crystal & case & functional & remark & result \\
\hline
Hf in place of one Ir atom 3.5 Å below the Si-terminated IrSi(011) surface & axes b < a < c & rev-vdW-DF2 & this method missed its lab check on pure metals; a whole plane shifted sideways, so it may depend on the slab's size & substitution energy (Hf taken from solid Hf, Ir returned to solid Ir) -0.02 eV \\
substitutional N atom in the top layer of Al(111) & optimized geometry has N off its nominal site & BEEF-vdW on rescaled rev-vdW-DF2 geometries & the same calculation in rev-vdW-DF2 missed its lab check on pure metals; in this small cell a structure with slid planes lies lower & substitution energy (N taken from gaseous NH3 minus 3/2 H2, Al returned to solid Al) 1.05 eV; segregation energy (from the like site 4.7 Å deep, negative if this site is favored) -0.16 eV \\
Ru in place of one Mo atom 1.1 Å below the Si-terminated tetragonal MoSi2(112) surface & - & r²SCAN+rVV10 on rescaled rev-vdW-DF2 geometries & the same calculation in rev-vdW-DF2 missed its lab check on pure metals & substitution energy (Ru taken from solid Ru, Mo returned to solid Mo) -0.31 eV; segregation energy (from the like site 5.0 Å deep, negative if this site is favored) -0.39 eV \\
S in place of one Pd atom 3.9 Å below the Pd(100) surface & - & BEEF-vdW on rescaled rev-vdW-DF2 geometries & the same calculation in rev-vdW-DF2 missed its lab check on pure metals & substitution energy (S taken from gaseous H2S minus H2, Pd returned to solid Pd) 0.09 eV \\
Si-terminated (112) slab of tetragonal WSi2 with B substituted at one Si site 0.5 Å below the surface & - & r²SCAN+rVV10 on rescaled rev-vdW-DF2 geometries & the same calculation in rev-vdW-DF2 missed its lab check on pure metals & substitution energy (B taken from gaseous BH3 minus 3/2 H2, Si returned to solid Si) -0.27 eV; segregation energy (from the like site 4.4 Å deep, negative if this site is favored) -0.99 eV \\
Hf substituting for one Si atom at a depth of 0.3 Å in Ni/Si-terminated NiSi(111) & c > a > b cell setting & rev-vdW-DF2 & this method missed its lab check on pure metals & substitution energy (Hf taken from solid Hf, Si returned to solid Si) -0.21 eV; segregation energy (from the like site 4.9 Å deep, negative if this site is favored) -0.73 eV \\
Sn in place of one Si atom in the top plane of the Si-terminated TaSi2(10-12) surface & - & RPBE on rescaled rev-vdW-DF2 geometries & the same calculation in rev-vdW-DF2 missed its lab check on pure metals & substitution energy (Sn taken from solid α-Sn, Si returned to solid Si) -0.02 eV; segregation energy (from the like site 4.2 Å deep, negative if this site is favored) -1.83 eV \\
one oxygen atom incorporated on the aluminum sublattice of RhAl at 4.3 Å below the Al/Rh-terminated (110) face & optimized geometry has O off its nominal site & RPBE on rescaled rev-vdW-DF2 geometries & the same calculation in rev-vdW-DF2 missed its lab check on pure metals & substitution energy (O taken from gaseous H2O minus H2, Al returned to solid Al) 5.50 eV \\
one chlorine atom incorporated on the aluminum sublattice of Al3Sc at 4.9 Å below the Al/Sc-terminated (111) face & - & BEEF-vdW on rescaled rev-vdW-DF2 geometries & the same calculation in rev-vdW-DF2 missed its lab check on pure metals & substitution energy (Cl taken from gaseous HCl minus ½ H2, Al returned to solid Al) 1.84 eV \\
Al replacing one Rh atom at a depth of 3.3 Å in Si-terminated RhSi(011) (MnP structure) & c > a > b cell setting & BEEF-vdW on rescaled rev-vdW-DF2 geometries & the same calculation in rev-vdW-DF2 missed its lab check on pure metals & substitution energy (Al taken from solid Al, Rh returned to solid Rh) 1.47 eV \\
Cl in place of one Al atom 5.4 Å below the Al-terminated Al3Ti(110) surface & - & rev-vdW-DF2 & this method missed its lab check on pure metals & substitution energy (Cl taken from gaseous HCl minus ½ H2, Al returned to solid Al) 2.04 eV \\
Cu(111) slab with a single Pt-for-Cu substitution at 2.1 Å depth & - & BEEF-vdW on rescaled rev-vdW-DF2 geometries & the same calculation in rev-vdW-DF2 missed its lab check on pure metals & substitution energy (Pt taken from solid Pt, Cu returned to solid Cu) -0.49 eV; segregation energy (from the like site 4.1 Å deep, negative if this site is favored) 0.11 eV \\
Sc substituting for one Ni atom at a depth of 2.1 Å in Al/Ni-terminated NiAl(110) & - & RPBE on rescaled rev-vdW-DF2 geometries & the same calculation in rev-vdW-DF2 missed its lab check on pure metals & substitution energy (Sc taken from solid Sc, Ni returned to ferromagnetic solid Ni) 1.49 eV; segregation energy (from the like site 4.2 Å deep, negative if this site is favored) -0.37 eV \\
Nb in place of one Ir atom in the top plane of the Ir(111) surface & - & rev-vdW-DF2 & this method missed its lab check on pure metals & substitution energy (Nb taken from solid Nb, Ir returned to solid Ir) -1.90 eV; segregation energy (from the like site 4.4 Å deep, negative if this site is favored) 0.18 eV \\
Mo_Ti substitutional defect in amorphous Ti38B25N37 & site average & RPBE on r²SCAN geometries & not checked against measurements; a learned potential made the glass & substitution energy (against bulk Mo and bulk Ti) 1.97 eV \\
Rh(100) slab with a single Al-for-Rh substitution at 3.7 Å depth & - & r²SCAN+rVV10 on rescaled rev-vdW-DF2 geometries & the same calculation in rev-vdW-DF2 missed its lab check on pure metals & substitution energy (Al taken from solid Al, Rh returned to solid Rh) -1.74 eV \\
Al in place of one Ir atom 0.3 Å below the Al/Ir-terminated IrAl(110) surface & - & rev-vdW-DF2 & this method missed its lab check on pure metals & substitution energy (Al taken from solid Al, Ir returned to solid Ir) 0.16 eV; segregation energy (from the like site 4.4 Å deep, negative if this site is favored) -1.69 eV \\
one germanium atom incorporated on the aluminum sublattice of CoAl at 4.1 Å below the Al/Co-terminated (110) face & - & RPBE on rescaled rev-vdW-DF2 geometries & the same calculation in rev-vdW-DF2 missed its lab check on pure metals & substitution energy (Ge taken from solid Ge, Al returned to solid Al) 0.88 eV \\
substitutional Cu atom in the top layer of W(100) & - & BEEF-vdW on rescaled rev-vdW-DF2 geometries & the same calculation in rev-vdW-DF2 missed its lab check on pure metals; a whole plane shifted sideways, so it may depend on the slab's size & substitution energy (Cu taken from solid Cu, W returned to solid W) -0.52 eV; segregation energy (from the like site 4.6 Å deep, negative if this site is favored) -2.21 eV \\
Sb in place of one Al atom in the top plane of the Al-terminated θ-CuAl2(001) surface & - & r²SCAN+rVV10 on rescaled rev-vdW-DF2 geometries & the same calculation in rev-vdW-DF2 missed its lab check on pure metals & substitution energy (Sb taken from gaseous SbH3 minus 3/2 H2, Al returned to solid Al) -1.66 eV; segregation energy (from the like site 4.7 Å deep, negative if this site is favored) -1.41 eV \\
Rh_Zr substitutional defect in amorphous Ni50Zr50 & site average & DFT-r2SCAN & not checked against measurements; a learned potential made the glass; only 2 sites gave a value & substitution energy (against bulk Rh and bulk Zr) -0.60 eV \\
Ti_Si in δ-Ni2Si(100) (Ni termination, depth 3.1 Å) & c > a > b cell setting & RPBE on rescaled rev-vdW-DF2 geometries & the same calculation in rev-vdW-DF2 missed its lab check on pure metals; the clean slab may be magnetic & substitution energy (Ti taken from solid Ti, Si returned to solid Si) 0.65 eV \\
single C-for-Zr substitution 4.6 Å under the terminating Si plane of ZrSi2(021) & axes c < a < b, C relaxes off the site & r²SCAN+rVV10 on rescaled rev-vdW-DF2 geometries & the same calculation in rev-vdW-DF2 missed its lab check on pure metals & substitution energy (C taken from gaseous CH4 minus 2 H2, Zr returned to solid Zr) 6.86 eV \\
Au_Pd substitutional defect in amorphous Pd78Cu6Si16 & site average & PBEsol on r²SCAN geometries & not checked against measurements; a learned potential made the glass & substitution energy (against bulk Au and bulk Pd) 0.31 eV \\
Cl in place of one Ti atom 4.7 Å below the Si-terminated C54-TiSi2(111) surface & axes a < b < c, Cl relaxes off the site & BEEF-vdW on rescaled rev-vdW-DF2 geometries & the same calculation in rev-vdW-DF2 missed its lab check on pure metals; the clean surface is partly reconstructed & substitution energy (Cl taken from gaseous HCl minus ½ H2, Ti returned to solid Ti) 6.04 eV \\
substitutional As at the Si site 2.1 Å below the Ru/Si-terminated CsCl-type RuSi(110) surface & - & r²SCAN+rVV10 on rescaled rev-vdW-DF2 geometries & the same calculation in rev-vdW-DF2 missed its lab check on pure metals & substitution energy (As taken from gaseous AsH3 minus 3/2 H2, Si returned to solid Si) 1.06 eV; segregation energy (from the like site 4.2 Å deep, negative if this site is favored) 0.06 eV \\
Ti in place of one Ni atom in the top plane of the ferromagnetic Ni(111) surface & - & RPBE on rescaled rev-vdW-DF2 geometries & the same calculation in rev-vdW-DF2 missed its lab check on pure metals & substitution energy (Ti taken from solid Ti, Ni returned to ferromagnetic solid Ni) -1.24 eV; segregation energy (from the like site 4.0 Å deep, negative if this site is favored) 0.16 eV \\
Ta(110) slab with a single Ru-for-Ta substitution at 2.2 Å depth & - & rev-vdW-DF2 & this method missed its lab check on pure metals & substitution energy (Ru taken from solid Ru, Ta returned to solid Ta) -0.82 eV; segregation energy (from the like site 4.6 Å deep, negative if this site is favored) 0.35 eV \\
Mo_Ru substitutional defect in amorphous Ru50Ti50 & site average & RPBE on r²SCAN geometries & not checked against measurements; a learned potential made the glass & substitution energy (against bulk Mo and bulk Ru) 0.82 eV \\
Sn in place of one Ru atom 4.3 Å below the Al-terminated RuAl(100) surface & - & r²SCAN+rVV10 on rescaled rev-vdW-DF2 geometries & the same calculation in rev-vdW-DF2 missed its lab check on pure metals & substitution energy (Sn taken from solid α-Sn, Ru returned to solid Ru) 1.10 eV \\
substitutional Sc atom in the top layer of Ru(0001) & - & RPBE on rescaled rev-vdW-DF2 geometries & the same calculation in rev-vdW-DF2 missed its lab check on pure metals & substitution energy (Sc taken from solid Sc, Ru returned to solid Ru) -1.54 eV; segregation energy (from the like site 4.2 Å deep, negative if this site is favored) -1.45 eV \\
Si in place of one Ta atom 3.3 Å below the N-terminated ε-TaN(10-11) surface & - & BEEF-vdW on rescaled rev-vdW-DF2 geometries & the same calculation in rev-vdW-DF2 missed its lab check on pure metals & substitution energy (Si taken from solid Si, Ta returned to solid Ta) 2.56 eV \\